Computed values

rhombohedral N3Nb2V (#155) (+2.4% [1-100] uniaxial strain, lateral dimensions fixed) was studied in DFT (r2SCAN), where its ⟨d_NN⟩ equals 2.174 Å, its shortest center-to-vertex distance in the V coordination polyhedron equals 2.175 Å and its distance from vanadium to the furthest atom in its first coordination sphere equals 2.204 Å.

Within DFT-PBEsol, CuNb (Pm-3m) (on the lattice of CuZr) is found to have a ⟨d_NN⟩ of 2.794 Å and an avg. NN distance at the Nb site (8 neighbors) of 2.794 Å.

Within DFT-PBEsol, tetragonal CoCr13Ir2 (#123) (using the Fe13CoIr2 cell parameters) (remark: doubtful) is found to have a ⟨d_NN⟩ of 2.428 Å and a mean radius of the first coordination shell around the chromium site of 2.585 Å.

rhombohedral Cl6LiOs (#148) was studied in hybrid DFT (HSE06), where its ⟨d_NN⟩ equals 2.344 Å, its lattice constant a equals 6.258 Å, its c-axis lattice parameter equals 16.88 Å and its avg. NN distance at the Cl site (2 neighbors) equals 2.472 Å.

Within DFT (r2SCAN), triclinic P9S2Se4 (#2) (using the As9Se4S2 cell parameters) is found to have a ⟨d_NN⟩ of 2.257 Å and a mean radius of the first coordination shell around the phosphorus site of 2.458 Å.

hexagonal Pd2Si (#189) (+1.5% [11-20] uniaxial strain, lateral dimensions fixed) was studied in DFT (r2SCAN), where its ⟨d_NN⟩ equals 2.472 Å, its shortest center-to-vertex distance in the Pd coordination polyhedron equals 2.421 Å and its distance from palladium to the furthest atom in its first coordination sphere equals 2.864 Å.

Within DFT-PBEsol, monoclinic BiIn2Sb (#11) (+1.5% (100) biaxial strain, out-of-plane dimension fixed) is found to have a ⟨d_NN⟩ of 3.062 Å, a shortest center-to-vertex distance in the Sb coordination polyhedron of 3.041 Å and a distance from antimony to the furthest atom in its first coordination sphere of 3.051 Å.

Within DFT (r2SCAN), orthorhombic Co5IrMo2 (#38) (+0.75% [010]/[100] shear strain) is found to have a ⟨d_NN⟩ of 2.510 Å and a shortest center-to-vertex distance in the Mo coordination polyhedron of 2.480 Å.

Within DFT-PBEsol, monoclinic Cd4O5Sr (#12) (using the SrCa4O5 cell parameters) is found to have a ⟨d_NN⟩ of 2.347 Å and an avg. NN distance at the Cd site (6 neighbors) of 2.408 Å.

orthorhombic CdCu4O6Pb (#25) (using the CaCdCu4O6 cell parameters) was studied in DFT (r2SCAN), where its ⟨d_NN⟩ equals 1.951 Å and its avg. NN distance at the Pb site (6 neighbors) equals 2.551 Å.

rhombohedral Au8F6S (#148) was studied in DFT (r2SCAN) (remark: doubtful), where its ⟨d_NN⟩ equals 2.170 Å and its c-axis lattice parameter equals 9.856 Å.

Within rev-vdW-DF2, monoclinic Hf2SSe5V (#8) (using the VPt2SSe5 cell parameters) is found to have a ⟨d_NN⟩ of 2.526 Å and an avg. NN distance at the Hf site (6 neighbors) of 2.609 Å.

beta-tridymite SiO2 (P63/mmc) (+2.25% shear strain between [11-20] and [0001]) was studied in hybrid DFT (HSE06), where its ⟨d_NN⟩ equals 1.600 Å, its shortest center-to-vertex distance in the O coordination polyhedron equals 1.598 Å and its distance from oxygen to the furthest atom in its first coordination sphere equals 1.605 Å.

Within DFT (r2SCAN), tetragonal Co5NbV4 (#123) (using the NbV4Rh5 cell parameters) is found to have a ⟨d_NN⟩ of 2.613 Å and an avg. NN distance at the Co site (12 neighbors) of 2.701 Å.

A15 Cr3Pt (#223) (+2.25% (111) biaxial strain, out-of-plane dimension fixed) was studied in DFT (r2SCAN), where its ⟨d_NN⟩ equals 2.418 Å, its shortest center-to-vertex distance in the Pt coordination polyhedron equals 2.623 Å and its distance from platinum to the furthest atom in its first coordination sphere equals 2.631 Å.

Within r2SCAN+D3(BJ), trigonal FePtSe (#164) (using the FeNiSe cell parameters) is found to have a ⟨d_NN⟩ of 2.462 Å and an avg. NN distance at the Pt site (10 neighbors) of 2.634 Å.

Within r2SCAN+D3(BJ), monoclinic MoReS6Ti (#8) (+3.6% [100] uniaxial strain, lateral dimensions fixed) is found to have a ⟨d_NN⟩ of 2.392 Å, a shortest center-to-vertex distance in the Mo coordination polyhedron of 2.403 Å and a distance from molybdenum to the furthest atom in its first coordination sphere of 2.407 Å.

Within DFT-PBEsol, CoNiB (Aem2) (+1.5% biaxial strain in the (100) plane, other dimensions held) is found to have a ⟨d_NN⟩ of 2.116 Å, a shortest center-to-vertex distance in the B coordination polyhedron of 2.103 Å and a distance from boron to the furthest atom in its first coordination sphere of 2.151 Å.

Within hybrid DFT (HSE06), cubic Be3HgS4 (#215) (using the Be3HgSe4 cell parameters) is found to have a ⟨d_NN⟩ of 2.317 Å and an avg. NN distance at the S site (4 neighbors) of 2.352 Å.

Within r2SCAN+rVV10, monoclinic CdI2O2Sn2 (#12) (using the Pb2CdO2I2 cell parameters) is found to have a ⟨d_NN⟩ of 2.396 Å and an avg. NN distance at the Sn site (3 neighbors) of 2.265 Å.

SrNiO3 (P63mc) (-2.25% biaxial strain in the (11-20) plane, other dimensions held) was studied in hybrid DFT (HSE06), where its ⟨d_NN⟩ equals 2.004 Å, its shortest center-to-vertex distance in the O coordination polyhedron equals 1.841 Å and its distance from oxygen to the furthest atom in its first coordination sphere equals 1.843 Å.

Within DFT (r2SCAN), Pd2Se (P63/mmc) (on the lattice of Pd2Te) is found to have a ⟨d_NN⟩ of 2.678 Å and an avg. NN distance at the Se site (6 neighbors) of 2.678 Å.

tetragonal MnNiRhTa (#119) (using the TaMnIrRh cell parameters) was studied in DFT-PBEsol, where its ⟨d_NN⟩ equals 2.697 Å and its avg. NN distance at the Ni site (12 neighbors) equals 2.718 Å.

Within DFT-PBEsol, monoclinic AgNiSn2 (#11) (using the NiCuSn2 cell parameters) is found to have a ⟨d_NN⟩ of 2.577 Å and an avg. NN distance at the Ag site (9 neighbors) of 2.723 Å.